DFT results

Within DFT (LDA), CoAl₂ in P3̄m1, No. 164 is found to have a density of states within about 0.2 eV of the Fermi energy of 0.577 states/eV per atom, a ⟨v_F⟩ of 4.785 10⁵ m/s, a spin polarization near E_F of -5.45 %, an arithmetic mean of the Voigt and Reuss shear moduli of 63.78 GPa, a Young's modulus E in the Hill approximation of 164.4 GPa and a C11 of 208.9 GPa.
Within DFT (r2SCAN), hcp yttrium (at 6 GPa) is found to have a density of states within about 0.2 eV of the Fermi energy of 1.725 states/eV per atom.
MnRuO₃ in R3c, No. 161 (-1% biaxial strain in the (0001) plane) was studied in RPBE, where its density of states within about 0.2 eV of the Fermi energy equals 0.393 states/eV per atom, its spin polarization near E_F equals 97.06 % and its largest local magnetic moment (spin contribution) equals 3.474 Bohr magnetons.
Re₂N in P6₃/mmc, No. 194 was studied in RPBE, where its density of states within about 0.2 eV of the Fermi energy equals 0.375 states/eV per atom.
Li₂Ag₃In₃ in Cm, No. 8 was studied in PBE+D3(BJ) (remark: doubtful: the k-mesh, or the interpolation on it, may be too coarse), where its density of states within about 0.2 eV of the Fermi energy equals 0.278 states/eV per atom.
Within optB88-vdW, Y₄GaSb in R3̄m, No. 166 is found to have a density of states within about 0.2 eV of the Fermi energy of 0.962 states/eV per atom.
Within TPSS, AlW in P3m1, No. 156 is found to have a density of states within about 0.2 eV of the Fermi energy of 0.654 states/eV per atom.
Within DFT (r2SCAN), PdNi in P3̄m1, No. 164 is found to have a density of states within about 0.2 eV of the Fermi energy of 1.624 states/eV per atom, a ⟨v_F⟩ of 2.319 10⁵ m/s, a spin polarization near E_F of -79.67 % and a largest local magnetic moment (spin contribution) of 0.894 Bohr magnetons.
Ti3MoSi3Ge in Pm was studied in DFT-PBE, where its density of states within about 0.2 eV of the Fermi energy equals 0.633 states/eV per atom.
Within DFT (LDA), Ge₂SbGaTe₅ in P3m1, No. 156 (at 1 GPa) is found to have a density of states within about 0.2 eV of the Fermi energy of 0.259 states/eV per atom.
NiCo₂Ge₂ in P3m1, No. 156 was studied in DFT-PBEsol, where its density of states within about 0.2 eV of the Fermi energy equals 0.830 states/eV per atom.
Na₂ReMoO₆ in R3̄, No. 148 (+2.4% shear strain between [1-100] and [0001]) was studied in vdW-DF-cx, where its density of states within about 0.2 eV of the Fermi energy equals 0.272 states/eV per atom, its energy relative to the unstrained structure equals 1.749 meV atom⁻¹ and its shear stress component equals 2.389 GPa.